At the r2SCAN level, TaVB2 (Pbcm) shows a B0 of 289 GPa. At the PBEsol level, Ta5Rh29Pt6 (P-6m2) shows a B0 of 291 GPa. At the r2SCAN level, AlBeO₄Sc (#62) shows a B0 of 185 GPa. According to r2SCAN, CaFe2O4-type BaGd₂O₄ has a B0 of 117 GPa.